| crystal | case | method | remark | result |
|---|---|---|---|---|
| amorphous InGaZnO_x (In/Ga/Zn molar ratio 5/1/6) | O atom (bonded to 2 In and 3 Zn; to 1 In and 3 Zn without the defect; 3.85 Å from the defect) at interstitial H (charge +1; as a hydroxyl; nearest metals Zn at 2.5 Å, Zn at 2.5 Å, Zn at 2.5 Å, Zn at 2.6 Å and Zn at 2.8 Å) | HSE06 on r2SCAN geometries | such values missed their lab check; a learned potential made the glass; includes a lasting rearrangement of the glass | quadrupole coupling C_Q of ¹⁷O -2.21 MHz |
| perovskite BaZrO3 with 2 Ga for Zr and 1 O vacancy in 8 formula units | lowest arrangement found, stress-free, space group Amm2, pseudocubic axes a ≤ b ≤ c, single domain at 0 K and fixed strain | r2SCAN+rVV10 with PBEsol's Born charges and ε∞ | this method missed its lab check; its symmetry isn't settled | lowest principal static permittivity 36.9; middle principal static permittivity 37.8; highest principal static permittivity 42.6 |
| reaction Ru(acac)2(CO)2* → Ru(acac)2(CO)* + CO* on Ru(0001) precovered with 3.8 NH per nm² | 1.59 nm² cell, acac: acetylacetonate | RPBE//rev-vdW-DF2 | any barrier to entering the layer is left out | energy of the transition state relative to the gas-phase reactant 1.31 eV |
| bare AlN(10-10) | surface Al atom (bonded to 3 N, and to C of the adsorbate; 0.2 Å above the adsorbate-free surface's top heavy atom) beside reacted GaEt3 (split into C4H10Ga (on Al and N) and C2H5 (on Al)), coverage 1.08 per nm² | r2SCAN+rVV10 | other products may be lower | shortest bond length Al-N 1.84 Å; longest bond length Al-N 1.96 Å; bond length Al-C (to the adsorbate) 1.98 Å |
| decomposition of surface-bound HCOO to surface-bound HCO and oxygen adatom on Ir(100) | - | harmonic transition-state theory on rev-vdW-DF2 | this method missed its lab check on barriers | log10 of the forward rate constant in s⁻¹ (200 °C) 5.3; log10 of the forward rate constant in s⁻¹ (300 °C) 6.5; log10 of the forward rate constant in s⁻¹ (400 °C) 7.3; log10 of the backward rate constant in s⁻¹ (300 °C, per site at unit coverages) 7.2 |
| charge-compensated Pr-doped HfO₂, space group Pbcn (No. 60), 12.5% cation-site doping, 3.12% of O sites vacant | zero pressure, one Hf₂₈Pr₄O₆₂ SQS | r2SCAN+rVV10 | - | effective coordination number of Pr 6.5; mean bond length of Pr 2.370 Å; effective coordination number of Hf 5.8; mean bond length of Hf 2.089 Å; effective coordination number of O 2.9; mean bond length of O 2.106 Å |
| NH2NH adsorbed on Rh(111) precovered with 1.3 hfac per nm² | 1.57 nm² cell, hfac: hexafluoroacetylacetonate | RPBE//rev-vdW-DF2 | the same calculation in rev-vdW-DF2 missed its lab check on clean surfaces | formation energy (against NH3(g) and H2(g)) 1.15 eV |
| oxygen vacancy with 2 adjacent Hf replaced by 2 La near the interface between amorphous HfO₂ and amorphous SiO₂ | 1.2 angstroms inside the HfO₂ (amorphous) from interface 1 | r2SCAN | one site in one model; shallow levels aren't counted; a nearby site is lower; a lower state of another sort isn't counted | stable charge with the Fermi level at the VBM of amorphous HfO2 0.00 e; stable charge with the Fermi level at the CBM of amorphous HfO2 -1 e |